DFT results

Formula	Symmetry	System	Theory	Remark	Result
amorphous multicomponent oxide with In, Ga and Zn cations in a mole ratio of 2:1:1	-	Zn atom (bonded to 5 O at 1.96 to 2.42 Å), non-defective cell, melt-quench realization 4	r2SCAN with semicore states	such values missed their lab check; a learned potential made the glass	⁶⁷Zn quadrupole coupling constant (C_Q) 36.1 MHz
dissociative attachment of a free electron to AlHBr₂ (gas phase, products AlHBr⁻ and Br)	-	-	PBE0-D3(BJ)//ωB97X-D3(BJ)	not checked against measurements	0 K thermochemical threshold energy 2.61 eV
SiHCl₃ adsorbate on a Mo/Si-terminated (110) slab of tetragonal MoSi₂	-	-	optB88-vdW//rev-vdW-DF2	the same calculation in rev-vdW-DF2 missed its lab check on binding energies	Gibbs adsorption energy within the harmonic approximation at 200 °C and 10 Pa -0.54 eV; Gibbs adsorption energy within the harmonic approximation at 300 °C and 10 Pa -0.29 eV; Gibbs adsorption energy within the harmonic approximation at 400 °C and 10 Pa -0.04 eV
bare W(110) vs. amorphous Si₃N₄ (4.3 nm⁻² NH₂, 4.3 nm⁻² NH)	-	initial uptake of tris(dimethylamino)silane with no inhibitor, precursor pressure of 10 Pa	transition-state theory on rev-vdW-DF2//r2SCAN+rVV10 (no better than guessing on published processes)	this method missed its lab check on sticking probabilities; first steps on ideal surfaces, not a film's selectivity; one patch of a glass that a learned potential made; the reference surface relaxed to a lower form; the slab has a lower form; this approach missed its lab check on selectivity; uptake on W(110) may be too high	log10(R_W(110)/R_Si₃N₄) for uptake at 150 °C 12.9; log10(R_W(110)/R_Si₃N₄) for uptake at 250 °C 11.7; log10(R_W(110)/R_Si₃N₄) for uptake at 350 °C 10.9
amorphous multicomponent oxide with In, Ga and Zn cations in a mole ratio of 4:1:1	-	In atom (neighbours O at 2.15, 2.16, 2.18, 2.26, 2.28 and 2.31 Å; nearest metal In at 3.14 Å; 2.4 Å from the defect) at an O vacancy holding one H (charge 0; as H on metal; the missing O was bonded to 1 In and 2 Ga; nearest metals In at 1.9 Å, Zn at 2.0 Å, In at 2.4 Å, In at 2.5 Å and Ga at 3.4 Å)	HSE06 on r2SCAN geometries	a learned potential made the glass; the structure isn't a minimum in HSE06; this form is never the stable one in HSE06	spin-up minus spin-down s-electron count in the atomic PAW sphere -0.001 electrons; p contribution to the atom's net spin in its projector augmented-wave (PAW) sphere -0.001 electrons; spin-up minus spin-down d occupation in the atom's PAW sphere 0.001 electrons
CH₃NHCH₂CH(a) → CH₃NHCH₂C(a) + H(a) on the Ni(111) facet	-	-	RPBE//rev-vdW-DF2	not checked against measurements	energy change of the surface reaction, each species adsorbed on its own -0.21 eV
gas-phase reaction SiH(NMe2)3 → Si(NMe2)2 + HNMe2	-	-	transition-state theory on r2SCAN-D4//PBE0-D3(BJ)	not checked against measurements	common logarithm of the unimolecular rate coefficient in the high-pressure limit (s⁻¹), 200 °C -17.1; common logarithm of the unimolecular rate coefficient in the high-pressure limit (s⁻¹), 300 °C -11.7; common logarithm of the unimolecular rate coefficient in the high-pressure limit (s⁻¹), 400 °C -7.9
TaN	No. 187	freestanding [10-10]-oriented nanowire, 1.23 nm in diameter,, Ta₂₈N₂₈ per period, 56 atoms in total	r2SCAN meta-GGA	magnetic here, unlike the bulk, perhaps spuriously	mean bond-length relaxation (d_relaxed − d_ideal)/d_ideal from the ideal cut -2.0 %; maximum internuclear distance across the wire 11.5 Å